First-principles data

Compound & Space group & Functional & Result \\
\hline
Gd6IrO12 & R-3 & DFT (r2SCAN) & percent a-axis strain at 1% volumetric strain 0.32; Δc/c (%) per 1% ΔV/V 0.36 \\
NbPt3 & Pmmn & DFT (r2SCAN) & percent a-axis strain at 1% volumetric strain 0.34; percent change in lattice parameter b per 1% change in volume 0.33; Δc/c (%) per 1% ΔV/V 0.33 \\